First-principles data

compound; symmetry; theory; result
CaPtP; No. 194; r²SCAN+rVV10, with independent particles; "film's extinction coefficient k at 193 nm 1.51; film's refractive index n at 193 nm 1.81"
CaCu4In; F-43m; r²SCAN, with independent particles; "film's extinction coefficient k at 193 nm 1.91; film's refractive index n at 193 nm 1.09; thickness for an optical density of 3 at 193 nm 59 nm"
V4Zn5; I4/mmm; r²SCAN, with independent particles; "film's extinction coefficient k at 193 nm 2.62; film's refractive index n at 193 nm 1.25"
Mn6CoRu; No. 65; r²SCAN, with independent particles; "film's extinction coefficient k at 193 nm 2.04; film's refractive index n at 193 nm 1.08"
Ho2W2C3; No. 12; r²SCAN, with independent particles; "film's extinction coefficient k at 193 nm 1.96; film's refractive index n at 193 nm 1.99; thickness for an optical density of 3 at 193 nm 54 nm"
tetragonal SrC2; I4/mmm; r²SCAN with the gap of HSE06, with independent particles; "film's extinction coefficient k at 193 nm 0.61; film's refractive index n at 193 nm 2.16"
Ca11Cu4In9; Cmmm; r²SCAN, with independent particles; "film's extinction coefficient k at 193 nm 1.57; film's refractive index n at 193 nm 0.84"
NaCl-type SnAs; -; r²SCAN, with independent particles; "film's extinction coefficient k at 193 nm 1.94; film's refractive index n at 193 nm 1.25; thickness for an optical density of 3 at 193 nm 57 nm"
Cs2VCl6; No. 225; r²SCAN with the gap of HSE06, with independent particles; "film's extinction coefficient k at 193 nm 0.78; film's refractive index n at 193 nm 1.71"
rock-salt SrO; Fm-3m; r²SCAN with the gap of HSE06, with independent particles; "film's extinction coefficient k at 193 nm 0.44; film's refractive index n at 193 nm 2.15"
KOsF6; R-3; r²SCAN with the gap of HSE06, with independent particles; "film's extinction coefficient k at 193 nm 0.33; film's refractive index n at 193 nm 2.44"
Sr2FeAlPO3; No. 129; r²SCAN, with independent particles; "film's extinction coefficient k at 193 nm 0.88; film's refractive index n at 193 nm 2.02; thickness for an optical density of 3 at 193 nm 120 nm"
Tb5Ru2O12; No. 12; r²SCAN with the gap of HSE06, with independent particles; "film's extinction coefficient k at 193 nm 0.54; film's refractive index n at 193 nm 2.43"
Y3Zr2Sb3; No. 193; r²SCAN+rVV10, with independent particles; "film's extinction coefficient k at 193 nm 2.49; film's refractive index n at 193 nm 1.78"
Sc4OsCl4; C2/c; r²SCAN with the gap of HSE06, with independent particles; "film's extinction coefficient k at 193 nm 0.90; film's refractive index n at 193 nm 1.68"
Cu; No. 225; r²SCAN, with independent particles; "film's extinction coefficient k at 193 nm 1.64; film's refractive index n at 193 nm 1.05"